Computed values

r2SCAN meta-GGA predicts that monoclinic Li$_{2}$PuF$_{8}$ in C2/m has a formation energy of -2.97 eV/atom.
r2SCAN meta-GGA gives orthorhombic Sr$_{3}$Pt$_{3}$Al in Cmcm a permittivity at 633 nm (ε1) of -2.9 and a permittivity at 633 nm (ε2) of 9.0.
r2SCAN meta-GGA predicts that hexagonal Hf$_{4}$C$_{3}$As in P6$_{3}$/mmc has a band centre from the Fermi level (filled shells, As 4p) of -3.40 eV.
r2SCAN meta-GGA predicts that Gd3Sc5O12 in Ia-3d has an energy above hull of 91 meV/atom, a cohesive energy of 7.04 eV/atom and a density of 5.54 g/cm³.
r2SCAN meta-GGA gives hexagonal Mg$_{3}$NiAl$_{3}$Ge$_{2}$ in P$\bar{6}$2m a quadrupole coupling size (Ni) of 14.6 MHz, a highest NQR line (Ni) of 7.32 MHz, a field gradient Vzz (Al) of -1.20 ×10²¹ V/m², a field gradient's asymmetry (Al) of 0.96, a quadrupole coupling size (Al) of 4.26 MHz and a highest NQR line (Al) of 1.13 MHz.
r2SCAN meta-GGA gives rhombohedral RbBa$_{3}$BiO$_{6}$ in R$\bar{3}$c an electron mass (in the ab plane) of 0.54 m_e and an electron mass (along c) of 0.61 m_e.
r2SCAN meta-GGA gives cubic Rb$_{2}$KAlH$_{6}$ in Fm$\bar{3}$m a highest NQR line (H) of 0.033 MHz.
r2SCAN meta-GGA gives orthorhombic Pd$_{3}$Ge in Immm a unscreened plasma energy of free electrons of 6.12 eV, a least unscreened plasma energy over polarisations of 5.74 eV, a lowest plasmon of 11.90 eV, a plasmonic quality −ε1/ε2 at 633 nm of 0.64, a sunlight absorbed by an opaque piece of 36 % and a daylight through a 10 nm film of 35 %.
r2SCAN meta-GGA predicts that orthorhombic TiRhSi$_{2}$ in Pnma has a field gradient Vzz (Ti) of 0.47 ×10²¹ V/m², a field gradient's asymmetry (Ti) of 0.83, a quadrupole coupling size (Ti) of 2.81 MHz, a highest NQR line (Ti) of 0.558 MHz, a field gradient Vzz (Rh) of 0.57 ×10²¹ V/m² and a field gradient's asymmetry (Rh) of 0.09.
r2SCAN+rVV10 predicts that rhombohedral Cs$_{2}$Rb$_{2}$CdP$_{2}$ in R$\bar{3}$m has a shear modulus of 6.3 GPa, a Young's modulus of 16.6 GPa, a Poisson ratio of 0.33, a density of 3.45 g/cm³, a hydrostatic bulk modulus of 15.8 GPa and a universal anisotropy index of 1.3.
r2SCAN+rVV10 gives monoclinic MgICl in P2$_{1}$/m a computed least direct gap with spin-orbit coupling of 4.13 eV.
HSE06 hybrid DFT gives MnCr2TeO8 in Cmmm a computed band gap of 1.49 eV.